{"compound": "tetragonal TiMn2Ga5", "space_group": "I4/mmm", "method": "PBEsol+DMFT", "largest lasting moment of a d shell in the paramagnet [μB]": 2.386, "largest instantaneous moment of a d shell [μB]": 2.858}